Calculated properties

Within r2SCAN, Ba2YNbO6 (space group Fm-3m) is found to have a bulk modulus of 148 GPa.
Within r2SCAN+rVV10, lithium in an interstitial position in CaBiO(PO$_{4}$) (space group #2) is found to have a binding energy E$_{b}$ of one inserted Li atom of -0.12 eV, an insertion voltage for a single Li atom of -0.12 V, a volume occupied by a single inserted Li atom of 20.6 Å3 and a change in total cell magnetisation on addition of one lithium atom of 1 Bohr magnetons.